First-principles data

* Ta2AlC (#194), interstitial F diffusion: r2SCAN+rVV10 on rescaled r2SCAN geometries (remark: not checked against measurements) diffusion barrier in the (001) plane without zero-point correction 1.56 eV, diffusion barrier in the (001) plane with r2SCAN zero-point correction 1.55 eV
* 4H-carborundum, Ti substituting for Si next to an interstitial O atom (Ti(Si)–O(i)), 4H polytype, charge +1, spin 1/2, on the quasi-cubic site of Si, about Cs symmetry, nucleus: C with 4 Si at 1.88 to 1.89 Å, 2.9 Å from the atom with the most spin, mean of 2 alike: HSE06 ¹³C Fermi contact term a 15.7 MHz, dipolar part of the ¹³C hyperfine interaction, (A∥ − A_iso)/2 4.67 MHz, spin density integrated over the atom's Voronoi cell 0.042 electrons, local s-channel spin population (PAW-sphere projection) 0.003 electrons, l = 1 component of the spin population in the atom's PAW sphere 0.025 electrons
* zinc monoxide, Li substituting for Zn next to the Zn vacancy (Li(Zn)–V(Zn)), charge -1, spin 1, about C1 symmetry: PBEsol on HSE06 geometries combined contribution of all lithium atoms to the net spin magnetisation 0.00 electrons, combined contribution of all oxygen atoms to the net spin magnetisation 1.78 electrons, combined contribution of all zinc atoms to the net spin magnetisation 0.22 electrons
* the reaction Si3H8* → SiH3SiH2* + SiH3* on Si-terminated NiSi2(111) precovered with 15.6 Ni per nm², 1.15 nm² cell: optB88-vdW//rev-vdW-DF2 (remark: the same calculation in rev-vdW-DF2 missed its lab check on clean surfaces' barriers; an adsorbate has partly split; it may split as it lands; the barrier may be far too high, as the path may not begin at the reactant's lowest pose; the saddle is mainly another motion than the bond's breaking) forward barrier Ea,fwd, referenced to the adsorbed reactant 0.77 eV
* H/Si0.5Ge0.5(100)-(2×1) with two H per dimer, one on each atom, C atom (in CH3Zn; bonded to 3 H and Zn) of reacted ZnMe2 (split into CH3Zn (on Ge) and CH3 (on Si)), coverage 0.82 per nm²: r2SCAN ΔSCF on r2SCAN+rVV10 geometries (remark: not checked against measurements; one random arrangement of the alloy; other products may be lower) initial-state part of the C 1s shift (relative to C bonded to 3 H and Zn in gaseous ZnMe2) 0.61 eV
* bare (-111) surface of monoclinic ZrO2, C atom (bonded to 3 H and C; one of 2 alike) of intact adsorbed acetone, coverage 0.75 per nm²: r2SCAN ΔSCF on r2SCAN+rVV10 geometries (remark: its lab check passed, but had no case like this; a bond of the surface opens) C 1s binding energy (referenced to the vacuum level of the adsorbate-free surface, calibrated to one measured line) 289.44 eV
* amorphous oxide with a metal composition of In:Ga:Zn = 2:1:2, O atom (bonded to 3 In and 1 Zn; 3.47 Å from the defect) at an O vacancy with one H 3.2 Å away (charge -1; as H on metal; the missing O was bonded to 1 In, 1 Ga and 2 Zn; the metals nearest to the vacant site are Ga at 1.5 Å, In at 1.9 Å, Zn at 2.2 Å, In at 3.0 Å and In at 3.6 Å): LAK on r2SCAN geometries (remark: such values missed their lab check; a learned potential made the glass; metals trap two of the electrons, and in HSE06 such forms are almost never as stable as charge +1) C_Q(¹⁷O) -1.91 MHz
* praseodymium-doped Hf0.5Zr0.5O2 in the polar Pca2_1 phase, Pr on 12.5% of cation sites with compensating V_O on 3.12% of O sites, stress-free, one quasi-random Hf14Zr14Pr4O62 cell: r2SCAN+rVV10 (remark: not checked against measurements) Hill-averaged bulk modulus 197 GPa, Hill shear modulus, GH 86 GPa
* cubic yttrium sesquioxide, Si substituting for Y next to Si substituting for Y (Si(Y)–Si(Y)), charge +1, spin 1/2, on the Y site with 6 O at a mean 2.28 Å and the Y site with 6 O at a mean 2.28 Å, about C1 symmetry, nucleus: Si with 4 O at 1.66 to 1.69 Å, part of the defect, 3.78 Å from the atom with the most spin: r2SCAN on HSE06 geometries (remark: this charge is never the stable one; the isotropic part lacks core polarization) isotropic hyperfine constant a(²⁹Si) -24.1 MHz, anisotropic ²⁹Si hyperfine constant b (A∥ = a + 2b) -0.76 MHz
* gas-phase PF3⁺ formation via e⁻ + Ru(PF3)5 → Ru(PF3)4 + PF3⁺ + 2e⁻: r2SCAN-D4//ωB97X-D3(BJ) (remark: not checked against measurements) reaction threshold energy from thermochemistry at 0 K 12.93 eV
* reaction ScCp3(g) + SiH3N(CH3)2(g) → ScSi(s) + 3 CpH(g) + CH3NCH2(g) + 1/2 H2(g): ωB97M-V with measured sublimation enthalpies and rev-vdW-DF2's formation energy of the solid (remark: this method missed its lab check) enthalpy of reaction at 298 K 2.87 eV
* an adatom of Al on the S face on free-standing monolayer MoSSe (Janus 2H): HSE06 preferred charge state when the Fermi level lies at the middle of the band gap 1 e, highest stable charge state 1 e, lowest thermodynamically stable charge state 0.00 e